ωB97M-V//ωB97X-D3(BJ) run on gaseous Rh(OAc)3, name: tris(acetato)rhodium (remark: not checked against measurements) finished: E(neutral) − E(anion) with both at the neutral equilibrium geometry = 0.32 eV, electron affinity (adiabatic) = 2.04 eV, E(neutral) − E(anion) at the anion's equilibrium geometry = 3.94 eV
B2GP-PLYP-D3(BJ)//ωB97X-D3(BJ) run on gaseous Nb(NH2), name: amidoniobium (remark: not checked against measurements; spin-contaminated) finished: E(neutral) − E(anion) with both at the neutral equilibrium geometry = 0.49 eV, electron affinity (adiabatic) = 0.51 eV, E(neutral) − E(anion) at the anion's equilibrium geometry = 0.52 eV
B2GP-PLYP-D3(BJ)//ωB97X-D3(BJ) run on gaseous RuI, name: ruthenium monoiodide (remark: not checked against measurements; probably a little low, as the bonds to iodine come out too short) finished: E(neutral) − E(anion) with both at the neutral equilibrium geometry = 1.41 eV
r2SCAN-D4//ωB97X-D3(BJ) run on gaseous GaBrI, name: bromoiodogallium (remark: not checked against measurements; probably a little low, as the bonds to iodine come out too short) finished: E(neutral) − E(anion) with both at the neutral equilibrium geometry = 2.35 eV, E(neutral) − E(anion) at the anion's equilibrium geometry = 3.40 eV
r2SCAN-D4//ωB97X-D3(BJ) run on gaseous ZrO, name: zirconium monoxide (remark: not checked against measurements; a ground state's spin is unsure) finished: E(neutral) − E(anion) with both at the neutral equilibrium geometry = 1.02 eV, electron affinity (adiabatic) = 1.08 eV
B2GP-PLYP-D3(BJ)//ωB97X-D3(BJ) run on gaseous Cr(CO)2, name: dicarbonylchromium (remark: not checked against measurements; lacks the spin-orbit correction) finished: E(neutral) − E(anion) with both at the neutral equilibrium geometry = 0.63 eV
B2GP-PLYP-D3(BJ)//ωB97X-D3(BJ) run on gaseous MoCp(CO)3, name: tricarbonyl(cyclopentadienyl)molybdenum (remark: not checked against measurements) finished: E(neutral) − E(anion) with both at the neutral equilibrium geometry = 2.34 eV, electron affinity (adiabatic) = 2.71 eV, E(neutral) − E(anion) at the anion's equilibrium geometry = 3.03 eV
CCSD(T)//ωB97X-D3(BJ) run on gaseous TiCl3Br, name: bromotrichlorotitanium (remark: not checked against measurements; a large triples correction) finished: E(neutral) − E(anion) with both at the neutral equilibrium geometry = 2.25 eV, electron affinity (adiabatic) = 2.75 eV, E(neutral) − E(anion) at the anion's equilibrium geometry = 3.14 eV
CCSD(T)//ωB97X-D3(BJ) run on gaseous RuBr, name: ruthenium monobromide (remark: not checked against measurements; includes a large, rough spin-orbit shift; not a one-electron transition, so may not be a spectrum's first strong band) finished: E(neutral) − E(anion) with both at the neutral equilibrium geometry = 1.52 eV, E(neutral) − E(anion) at the anion's equilibrium geometry = 1.64 eV
CCSD(T)//ωB97X-D3(BJ) run on gaseous Mo(OH)3, name: trihydroxomolybdenum (remark: not checked against measurements; spin-contaminated) finished: E(neutral) − E(anion) with both at the neutral equilibrium geometry = 0.61 eV, electron affinity (adiabatic) = 0.85 eV, E(neutral) − E(anion) at the anion's equilibrium geometry = 0.97 eV
B2GP-PLYP-D3(BJ)//ωB97X-D3(BJ) run on gaseous MoCp(CO), name: carbonyl(cyclopentadienyl)molybdenum (remark: not checked against measurements; a ground state's spin is unsure; spin-contaminated) finished: E(neutral) − E(anion) with both at the neutral equilibrium geometry = 0.69 eV, electron affinity (adiabatic) = 0.64 eV
ωB97M-V//ωB97X-D3(BJ) run on gaseous MnO3, name: manganese trioxide (remark: not checked against measurements) finished: E(neutral) − E(anion) with both at the neutral equilibrium geometry = 3.76 eV, electron affinity (adiabatic) = 3.81 eV
PBE0-D3(BJ)//ωB97X-D3(BJ) run on gaseous FeH2(CO), name: carbonyldihydridoiron (remark: not checked against measurements; a ground state's spin is unsure; not a one-electron transition, so may not be a spectrum's first strong band) finished: E(neutral) − E(anion) with both at the neutral equilibrium geometry = 1.21 eV
CCSD(T)//ωB97X-D3(BJ) run on gaseous Nb(OMe)2, name: dimethoxoniobium (remark: not checked against measurements; spin-contaminated) finished: E(neutral) − E(anion) with both at the neutral equilibrium geometry = 0.50 eV
PBE0-D3(BJ)//ωB97X-D3(BJ) run on gaseous Pd(allyl), name: (allyl)palladium (remark: not checked against measurements; lacks the spin-orbit correction) finished: E(neutral) − E(anion) with both at the neutral equilibrium geometry = 0.29 eV
ωB97M-V//ωB97X-D3(BJ) run on gaseous COI2, name: diiodooxocarbon (remark: not checked against measurements) finished: E(neutral) − E(anion) with both at the neutral equilibrium geometry = 0.93 eV, electron affinity (adiabatic) = 2.47 eV